First-principles data

formula  space group  system  theory  remark  result
amorphous In-Ga-Zn-O (In:Ga:Zn = 1:4:1)  -  Ga atom (with a share of the trapped electrons; neighbours O at 1.91, 1.93 and 1.94 Å; nearest metal Ga at 2.52 Å; 1.52 Å from the defect) at an O vacancy (charge 0; the missing O was bonded to 2 Ga and 1 Zn; nearest metals Ga at 1.5 Å, Ga at 1.6 Å, Zn at 2.7 Å, Ga at 3.0 Å and Ga at 3.5 Å)  HSE06 on r2SCAN geometries  such values missed their lab check; a learned potential made the glass  C_Q(⁷¹Ga) 36.1 MHz; η (EFG) 0.31
β-Si$_{3}$N$_{4}$(0001) surface terminated with 6.0 NH$_{2}$ and 6.0 NH per nm²  -  band of the Si-N stretch of NH2 bonded to Si (mixed with the motion of the slab's own bonds; 6 modes per cell) at the reacting site after the step N-H* + MoF6 → N-MoF5* + HF, computational cell 1.5 nm² in area  DFT-PBEsol  not checked against measurements; other bonds also changed, which the equation doesn't show; the product may have lower forms; rough, from few k-points  in-plane IR intensity per cell (x + y) 820 km/mol
Al$_{2}$O$_{3}$ on (0001) Al$_{0.25}$Ga$_{0.75}$N  -  Al atom (bonded to 5 O at 1.78 to 1.96 Å; bonded to the added O; 1.7 Å into the amorphous Al2O3 from the interface at the Ga face (0001) of Al0.25Ga0.75N) at a Ga dangling bond (backed by three N) with added OH (charge 0; 0.3 Å into the amorphous Al2O3 from the interface at the Ga face (0001) of Al0.25Ga0.75N) in a stack  hybrid DFT (HSE06)  one small model of the interface; the glass has partly ordered  ground-state intrinsic atomic orbital charge q$_{IAO}$ of Al 1.31 e
In at the coincidence interface of Rh(111) with Al-terminated α-Al2O3(0001)  -  one solute atom per 0.75 nm², matched at 3:1 surface cells, rotated by 30°, Al2O3 strained by -2.2% and -2.2%  DFT (r2SCAN)  not checked against measurements; an idealized interface, with no sites tried inside the Al2O3; the cell's two interfaces act on each other across the thin layer; a lower structure may exist; a lower, rearranged form isn't counted; the host has moments that may be an artifact  free-surface segregation energy of a solute from a substitutional site in bulk Rh to the Rh fracture surface (negative if bound) -1.34 eV
pristine (0001) facet of α-phase Al$_{2}$O$_{3}$  -  Si atom (bonded to 2 F, and to O of the surface) of intact adsorbed SiF2, adsorbate coverage of 0.73 per nm²  HSE06 ΔSCF on r2SCAN+rVV10 geometries  its lab check passed, but had no case like this; partly dissociated, with a bond stretched by over 18%; at best metastable, as a reacted form is lower  Si 2p3/2 core-level binding energy (CLBE, from the surface's pre-adsorption vacuum level, aligned to one measured peak) 107.58 eV
wurtzite GaN  P63mc  Mg on Ga's site next to a vacancy of Ga, net spin 2 μB at charge -2 and 1 μB at charge -3  hybrid DFT (HSE06)  the pair isn't bound at some charges; such barriers missed their lab check, and real ones can be far lower  Marcus barrier for conduction-band electron capture by the -2 charge state 0.07 eV; Marcus barrier for hole capture in charge state -3 1.03 eV
vacancy-compensated Be-doped Pca2₁ ZrO$_{2}$, Be on 3.12% of cation sites and vacancies on 1.56% of O sites  -  film orientation (001), biaxial strain 0%, one Zr$_{31}$BeO$_{63}$ SQS, switching path: uniform, via Pbcm, oxygen through the cation planes  r2SCAN+rVV10  not checked against measurements  energy barrier to polarisation reversal, ΔE$_{b}$ 139.0 meV per formula unit; relative energy of the reversed state (initial state = 0, dopants not redistributed) 14.0 meV per formula unit; spontaneous polarisation along c, taken as half the switched charge 70.5 μC cm⁻²
H$_{3}$PO$_{4}$-mediated aqueous cleavage of the Si-O bond of SiF-O at one corner of the Si$_{6}$O$_{9}$ triangular-prism cluster, on its lateral edge, with H at the remaining corners (SiO$_{2}$ model)  -  3 added explicit waters, c(etchant) = 1 mol/L, along the associative path  r2SCAN-D4/SMD//B3LYP-D4  this method missed its lab check; the change with temperature is unreliable; the vibrations don't confirm a saddle  log₁₀(k$_{TST}$/s⁻¹) per bond (80 °C, [etchant] = 1 M) 2.1; log₁₀(k$_{TST}$/s⁻¹) per bond (160 °C, [etchant] = 1 M) 2.0
NiSi2  Fm-3m  fluorite-type structure, in shear on (001) along [100], other stresses relaxed  DFT (r2SCAN)  -  length of the most stretched Si–Si bond at 31.5% shear strain 3.174 angstrom
ZrF$_{4}$ in amorphous form  -  ligand transfer F* + Hhfac → hfac* + HF, which hands hfac to a top Zr atom (originally bonded to 6 F), periodic surface cell, 1.39 nm² in area  rev-vdW-DF2//r2SCAN+rVV10  not checked against measurements; one site of one small amorphous model; other bonds change too  net reaction energy including product desorption, relative to the separated reactants 0.23 eV; E$_{des}$(product) 0.53 eV
unsupported (110) slab of rutile TiO$_{2}$ (space group P42/mnm) containing 6 cation layers  -  2×1 cell, bare, 1 Ta on Ti sites and 1 N on O sites per 38 Å² cell, dopants in the outermost cation layer  r2SCAN+rVV10  not checked against measurements  shortest Ta–N distance 4.19 angstrom; mean change in the vectors of bonds distant from the dopant sites 0.01 angstrom
loss of H⁺ from [Pb(C$_{3}$H$_{3}$O$_{4}$)(H$_{2}$O)$_{3}$]⁺ to give [Pb(C$_{3}$H$_{2}$O$_{4}$)(H$_{2}$O)$_{3}$] in water  -  ligand, in any protonation state: malonate  ωB97M-V/SMD//B3LYP-D4 with no outer waters and a literature proton hydration energy  this method missed its lab check; the method's mean absolute error on like measurements is 4.1 log units  pKa (25 °C) 3.0; Δ$_{r}$G° at 25 °C 16.8 kJ/mol
H loss from SiHCl$_{3}$* to give SiCl$_{3}$* and H* on the Si-terminated (110) facet of Mo$_{3}$Si already carrying 14.8 F adatoms per nm²  -  slab area 1.35 × 10⁻¹⁴ cm² per cell  rev-vdW-DF2  this method missed its lab check on clean surfaces' barriers; the surface itself rearranges; the layer rearranges into a higher form than its reference, and a lower one may exist; the layer rearranges into a lower form than its reference; the layer has a lower arrangement that the search missed; counts from the reactant's rearranged layer; the top may be too high, as its layer is in a higher form than the reactant's; may include a further rebuilding of the surface; the barrier may be too low, as DFT didn't follow the whole path  E$_{TS}$ − E(separately adsorbed products) 1.44 eV
α-cristobalite SiO$_{2}$(101) slab bearing 4.9 single silanols (≡Si-OH) per square nanometer of surface  -  band of the O-H stretch of OH bonded to Mg and Si (one mode per cell) at the reacting site after the step O-SiMe3* + MgCp2 → O-Mg(C5H5)* + Si(C5H5)Me3 (earlier: SiMe3(NMe2) binds at O-H and loses NMe2 as HNMe2), computational cell 1.6 nm² in area  rev-vdW-DF2  not checked against measurements; the product may have lower forms  infrared band strength per cell for out-of-plane polarisation 31 km/mol
interfacial Cu at coincident Ir(111)/w-AlN(000$\bar{1}$) (N-terminated)  -  substitution at the most compressed Ir site, coverage one solute per 0.77 nm², 4 and 3 surface cells matched, relative rotation 30°, AlN strained 1% and 1%  DFT (r2SCAN)  not checked against measurements; an idealized interface, with no sites tried inside the AlN  dopant or impurity segregation energy, bulk Ir substitutional site as zero (negative if trapped) 0.46 eV
amorphous Ga-Zn oxide (Ga:Zn = 5:1)  -  O atom (neighbours Ga at 1.87 Å (which has 5 O), Zn at 1.90 Å (3 O), Ga at 1.92 Å (6 O)), defect-free, quenched sample 4  DFT (r2SCAN)  not checked against measurements; a learned potential made the glass  O 1s BE shift (initial state only) vs. mean O BE of the defect-free film -0.26 eV